{"compound": "amorphous SiO2 with a surface OH concentration of 4.1 per nm²", "system": "reaction O-H* + O-GeCl3* → (O)2GeCl2* + HCl (later ligand exchange; following O-H* + GeCl4 → O-GeCl3* + HCl; the grafted Ge is bonded to one O of the surface), A = 1.45 nm² per surface cell", "method": "rev-vdW-DF2//r2SCAN+rVV10", "remark": "r2SCAN+rVV10 missed its lab check on barriers; a higher saddle may lie on the way; one patch of a glass that a learned potential made", "activation energy E_a [eV]": 1.20, "barrier for the back reaction of the adsorbed products [eV]": 0.75}